crystal, symmetry, system, functional, remark, surface formation energy [J m⁻²]
Al₂CuNi, Fm3̄m, "(110) surface, 4.1 Å slab", r2SCAN+rVV10, -, 1.7
CuAg₃, P6̄m2, "(112̄0) surface, 4.2 Å slab", DFT-PBEsol, -, 1.2
Sn₂AgSb, R3̄m, "(112̄0) surface, 4.2 Å slab", DFT (LDA), doubtful: it includes the strain energy of another functional's geometry, 0.6
ScYSb, P4/nmm, "(100) surface, 6.4 Å slab", r2SCAN+SOC, -, 1.2